compound  symmetry  system  theory  result
Ge3Si3P4As2  Cm  sheet, 2 layers  PBE+D3(BJ)  mean distance to the nearest neighbour 2.325 Å; height between the outermost atoms 11.45 Å; mean spacing of the layers 6.483 Å
orthorhombic nickel germanide  -  (001) face, t_film = 8.6 Å  PBEsol  mean distance to the nearest neighbour 2.334 Å; distance between the film's outermost nuclei 7.480 Å; shortest distance between two atoms 2.323 Å